Simulation summary

Within r2SCAN, LiIn2F6 (lithium indium fluoride) (P321) is found to have an atomic volume of 13.9 Å^3/atom. Mg2ScAs2 (magnesium scandium arsenide) (P-3m1) ((10-10)-plane biaxial strain: -3%) was studied in rVV10, where its atomic volume equals 20.8 Å^3/atom. Within PBEsol, Mn2C (Pnnm) (spins up-up-down-down) is found to have an atomic volume of 9.0 Å^3/atom. Within rev-vdW-DF2, AsS2 (C2/m) is found to have an atomic volume of 21.2 Å^3/atom. NbIrAgAl intermetallic (P42/mmc) was studied in r2SCAN, where its atomic volume equals 15.9 Å^3/atom. Within rVV10, Kr (Fm-3m) (at 8 gigapascals) is found to have an atomic volume of 28.5 Å^3/atom. Within HSE06, CaLuSSe (P4mm) is found to have an atomic volume of 22.3 Å^3/atom. Pb3Hg2Sn3S8 (lead mercury tin sulfide) (Cm) was studied in PBEsol, where its atomic volume equals 23.6 Å^3/atom.